Simulation summary

Al6 Pb5 (space group R-3c, rhombohedral) / DFT (PBEsol) / elastic stiffness constant C44: 16.15 GPa / Poisson's ratio from the Hill-averaged bulk and shear moduli: 0.320 / polycrystalline longitudinal sound velocity: 3.130 km/s / shear sound speed (polycrystalline): 1.610 km/s / elastic Debye temperature θD: 180.3 K